Computed values

Mg2Cd4S3Se3 (P3m1), at 6 GPa | GLLB-SC | electron effective mass 0.20 electron masses
NaH2As3O9 (P-1), +0.5% biaxial strain in the (001) plane | PBEsol | electron effective mass 0.51 electron masses
Ba₄PbSn₅O₁₅ (P4/mmm) | PBE | electron effective mass 0.17 electron masses
strontium lanthanum gallate (SrLaGaO₄) (I4mm), (110)-plane biaxial strain: +1.5%, cell clamped out of plane | PBEsol | electron effective mass 0.67 electron masses
Ge7Si3 (R3m), at 2 GPa | PBEsol | electron effective mass 0.21 electron masses
SrGa2Se4 (Cccm) | r²SCAN | electron effective mass 0.37 electron masses
ordered MgS₀.₆₂₅Se₀.₃₇₅ (P3m1) | PBEsol | electron effective mass 0.23 electron masses
ZrO2 (Pca21), -1% biaxial strain in the (001) plane | WC (remark: doubtful) | electron effective mass 1.20 electron masses
AgBaLaTeO₆ (F4̄3m) | PBE+D3(BJ) | electron effective mass 0.38 electron masses
In₂Ga₂SSe₃ (P3m1), (0001) plane strained biaxially by -3% | vdW-DF | electron effective mass 0.14 electron masses
In₂GaAlO₆ (P6̄m2), -0.8% [0001] uniaxial strain | PBEsol+D3(BJ) | electron effective mass 0.21 electron masses
ordered BaCl₀.₄Br₁.₆ (P4/n) | PBEsol | electron effective mass 0.68 electron masses